DFT results

We ran PBE0-D3(BJ)//ωB97X-D3(BJ) on the gas-phase dissociation BF3(thf) → BF3 + THF (thf: tetrahydrofuran) (remark: not checked against measurements) and found that its energy required to break the bond at T = 0 K is 0.67 eV. When adsorbed layer of Si atoms on Mo(111) (1.2 nm² cell) is calculated with RPBE//rev-vdW-DF2, the average formation energy per adsorbate with respect to SiH$_{4}$ and H$_{2}$ gases, 0.8 adsorbates/nm² is -1.67 eV, the average formation energy per adsorbate with respect to SiH$_{4}$ and H$_{2}$ gases, 5.8 adsorbates/nm² is -1.76 eV, the average formation energy per adsorbate with respect to SiH$_{4}$ and H$_{2}$ gases, 6.7 adsorbates/nm² is -1.58 eV, the average formation energy per adsorbate with respect to SiH$_{4}$ and H$_{2}$ gases, 8.3 adsorbates/nm² is -1.31 eV, the average formation energy per adsorbate with respect to SiH$_{4}$ and H$_{2}$ gases, 11.6 adsorbates/nm² is -0.99 eV and the average formation energy per adsorbate with respect to SiH$_{4}$ and H$_{2}$ gases, 14.1 adsorbates/nm² is -0.83 eV. When V_O near the SiO$_{2}$/4H-SiC(11$\bar{2}$0) interface (3.1 Å into the amorphous SiO2 from interface 1, at a site bonded to 2 Si) is calculated with DFT-HSE06 (remark: one site in one model; shallow levels aren't counted), the energetically favoured defect charge q throughout the energy gap of 4H-SiC is 0.00 e. When the first intermediate in the aqueous cleavage of the Si-Si bond of SiH(OSiH3)(SiH3)-SiH3 (a cluster model of silicon's native oxide) by F⁻ (3 further explicit waters, etchant at 1 mol/L, associative path; at this point: adduct) is calculated with ωB97M-V/SMD//B3LYP-D4, the bond order (Wiberg) of the Si–Si linkage to the departing fragment is 0.96, the IAO partial charge of the central Si is 0.69 e, the charge of the departing Si atom in the intrinsic atomic orbital basis is 0.36 e and the WBI of the newly formed Si–F bond is 0.14. We ran ωB97M-V//r2SCAN+rVV10 on the reaction Sn* + F* + HCl(g) → SnCl* + HF(g) at a top Sn atom (originally bonded to 5 O and 1 F) on fluorinated rutile SnO$_{2}$(110) surface with F coverage of 9.3 nm⁻² (1.29 nm² cell) (remark: not checked against measurements; sensitive to the slab's thickness) and found that its ΔE$_{uptake}$ of the ligand is -0.30 eV. When substrate-free 1L h-BN with one adsorbed O atom is calculated with r2SCAN+rVV10 + SOC (remark: such values missed their lab check), the (+/0) donor level above the valence band is -1.81 eV, the (+1/0) charge transition level relative to the vacuum level is -7.85 eV, the (0/−) acceptor level above the valence band is 2.58 eV, the (0/-1) charge transition level relative to the vacuum level is -3.47 eV, the (−/2−) double acceptor level above the valence band is 5.76 eV and the (-1/-2) charge transition level relative to the vacuum level is -0.28 eV. We ran HISS on a Si dangling bond (backed by two Si and one O) near the interface of SiO2 on Si(001) (model 3) (0.7 Å into the Si from interface 2, total charge 0, reaction: Si• + H2O → Si-OH + H) (remark: one path at one site in one model; the released atom ends up bonded, not free; an end point may not be fully relaxed; the path dips below its end; not checked against measurements) and found that its energy change from the isolated neutral dangling bond and gaseous H$_{2}$O to the final state is 0.23 eV. When the Σ29 (423)[11-2] symmetric tilt grain boundary in diamond-cubic Ge is calculated with DFT-HSE06 (remark: from thin grains and few k-points, so it can be tenths of an eV off; a lower structure may exist; may depend on the cell's size), the theoretical energy gap E$_{g}$ is 0.44 eV, the highest occupied level minus bulk valence band maximum is -0.12 eV and the lowest unoccupied state energy referenced to the bulk conduction-band minimum is -0.39 eV. We ran ωB97M-V//ωB97X-D3(BJ) on gaseous In(NHMe) (name: (methylamido)indium) (remark: more diffuse functions might bind the anion more) and found that its weight of In-centered 5p orbitals in the relaxed anion's excess-electron orbital is 98 % and its r$_{rms}$ (added-electron orbital, anion at its optimized geometry) is 3.1 Å. When an isolated W adatom at the B-type step (triangular microfacet) on Au(111) is calculated with r2SCAN+rVV10 (remark: this method missed its lab check on barriers; it may sink or react before it hops), the hop barrier on the terrace at the top of the step is 0.132 eV. We ran LAK on orthorhombic In9 La11 Ni4 (#65) (r2SCAN structure, axes c < a < b) and found that its Sharvin conductance per unit area through the (001) plane is 0.346 ×10¹⁵ S/m², its Sharvin conductance per unit area through the (100) plane is 0.134 ×10¹⁵ S/m², its Sharvin conductance per unit area through the (010) plane is 0.146 ×10¹⁵ S/m², its Sharvin conductance per unit area through the (110) plane is 0.144 ×10¹⁵ S/m², its Sharvin conductance per unit area through the (101) plane is 0.339 ×10¹⁵ S/m² and its Sharvin conductance per unit area through the (011) plane is 0.344 ×10¹⁵ S/m². When a Zn atom (bonded to 4 O; 3.97 Å from the defect) at interstitial H (charge -1; as a hydroxyl; nearest metals Zn at 2.5 Å, Ga at 2.6 Å, Ga at 2.6 Å, Zn at 2.7 Å and In at 3.0 Å) in a-InGaZnO$_{4}$ is calculated with DFT-r2SCAN (remark: not checked against measurements; a learned potential made the glass; it may ionize in a larger cell; metals trap two of the electrons, and in HSE06 such forms are almost never as stable as charge +1; includes a lasting rearrangement of the glass; without the cell's charged background, about 0.2 eV higher per unit of positive charge; with the core hole its sign may differ), the ΔE$_{B}$(Zn 1s, initial state) with respect to the pristine-film Zn average is 0.04 eV and the change in the atom's initial-state Zn 1s binding energy on introducing the defect is 0.08 eV. When perovskite SrHfO3 ((001) film at 0% biaxial strain, space group Pnma, pseudocubic axes a ≤ b, single domain at 0 K and fixed strain) is calculated with r2SCAN+rVV10 with PBEsol's Born charges and ε∞ (remark: not checked against measurements), the cross-plane relative permittivity ε$_{r}$ from the D–E chord between ±1 MV/cm is 27.3, the out-of-plane polarization change ΔP$_{⊥}$ under an applied field of 1 MV/cm is 2.33 μC/cm² and the out-of-plane energy storage density at 1 MV/cm is 1.17 J/cm³. When gaseous BiMe⁺ (doublet, cation of: methylbismuth) is calculated with ωB97X-D3(BJ), the Bi partial atomic charge (Hirshfeld) is 0.93 e, the total Hirshfeld charge of the methyl group is 0.07 e, the Hirshfeld spin population ρ$_{spin}$(Bi) is 0.95 and the Hirshfeld spin population ρ$_{s}$(CH₃) is 0.05. When the reaction O-H* + MoCl5 → O-MoCl4* + HCl at a full inhibitor layer of methanesulfonic acid (bound by MeSO3H + OH* → CH3SO3* + H2O; 3.4 per nm²), less one molecule per cell, on amorphous SiO$_{2}$ with 4.1 OH/nm² (1.45 nm² cell) is calculated with rev-vdW-DF2//r2SCAN+rVV10 (remark: not checked against measurements; one patch of a glass that a learned potential made; the separated products may be too high; the slab has a lower form), the ΔE$_{r}$ for non-interacting reactants going to non-interacting products is 0.43 eV. We ran B2GP-PLYP-D3(BJ)//ωB97X-D3(BJ) on the gas-phase dissociative ionization e⁻ + MoOCl(NMe2) → MoCl(NMe2)⁺ + O + 2 e⁻ (remark: not checked against measurements; a ground state's spin is unsure) and found that its thermodynamic threshold (T = 0 K) is 13.61 eV.